According to r2SCAN, BaPdAgZn (space group No. 160) has a lattice constant a of 4.516 Å, a lattice constant c of 16.87 Å, a density of 6.974 g/cm³, a mean distance to the nearest neighbour of 2.810 Å and a mean distance from Ag to its 6 nearest neighbours of 2.745 Å.
According to PBEsol, MoCr (space group No. 227) has a lattice constant a of 5.976 Å, a density of 9.209 g/cm³, a mean distance to the nearest neighbour of 2.588 Å and a shortest distance between two atoms of 2.588 Å.
According to r2SCAN, YAuO2 (space group No. 166) has a lattice constant a of 3.556 Å, a lattice constant c of 18.08 Å, a density of 7.999 g/cm³, a mean distance to the nearest neighbour of 2.085 Å and a shortest distance between two atoms of 2.020 Å.
At the HSE06 level, a S-on-O substitution (S(O)) in Ag2AsOF5 (space group No. 44) (1 out of 4) shows a lattice constant a of 6.340 Å, a lattice constant b of 8.020 Å, a lattice constant c of 6.690 Å, a mean distance from the doped site to its nearest neighbour of 2.181 Å and a change in volume per atom of 4.720 %.
At the r2SCAN level, Sc2IrCoGa4 (space group Amm2) shows a lattice constant a of 6.601 Å, a lattice constant b of 4.080 Å, a lattice constant c of 9.533 Å, a density of 8.019 g/cm³, a mean distance to the nearest neighbour of 2.519 Å and a shortest distance between two atoms of 2.431 Å.
According to r²SCAN+D3(BJ), As substituting for Se (site 2 of 2) in Se2S (space group P21) (1 in 24) has a lattice constant a of 4.146 Å, a lattice constant b of 8.242 Å, a lattice constant c of 4.757 Å, a mean distance from the doped site to its 2 nearest neighbours of 2.340 Å and a change in volume per atom of 0.301 %.
According to r2SCAN, a Cl-on-Se substitution (Cl(Se)) in LaPd4Se2 (space group No. 136) (1 out of 8) has a lattice constant a of 7.845 Å, a lattice constant c of 4.221 Å, a mean distance from the doped site to its 6 nearest neighbours of 2.900 Å and a change in volume per atom of 1.470 %.
At the PBEsol level, a Eu-on-Gd substitution (Eu(Gd)) in Gd2Ti2O7 (space group No. 227) (1 out of 8) shows a lattice constant a of 10.13 Å, a mean distance from the doped site to its 2 nearest neighbours of 2.206 Å and a change in volume per atom of 0.144 %.